Computed values

We ran r2SCAN+rVV10 on the Mg-Ti-Zn compound Mg2Ti6Zn (space group I4/mmm) (remark: the magnetic order is undecided) and found that its maximum local magnetic moment is 0.12 Bohr magnetons, its saturation magnetization is 0.02 T, its magnitude of the spin polarization at the Fermi level is 1 % and its ferromagnetic stabilization energy relative to the lowest competing magnetic order is 0.0 meV per magnetic atom.
We ran r2SCAN+rVV10 on ZnHf4Se8 (zinc hafnium selenide) (space group F-43m) and found that its volume is 24 Å3/atom.